| Crystal | Symmetry | Functional | Remark | E_mix (ref. Cs4SSe and K4SSe, both R-3m) [meV/atom] |
|---|---|---|---|---|
| ordered Cs0.5K1.5S0.5Se0.5 | R3m | AM05 | doubtful: it includes the strain energy of another functional's geometry | 16.98 |